Task: estimate the HSE06 with spin-orbit coupling result for MgHg2CdTe4 (space group I-42m).
Answer: difference between the direct and fundamental band gaps (HSE06+SOC) 0.00 eV and Eg(HSE06) − Eg(HSE06+SOC) 0.29 eV

Q: What does HSE06 with spin-orbit coupling give for In2GeSe (space group I-42d)?
A: The difference between the direct and fundamental band gaps (HSE06+SOC) is 0.00 eV and the Eg(HSE06) − Eg(HSE06+SOC) is 0.10 eV.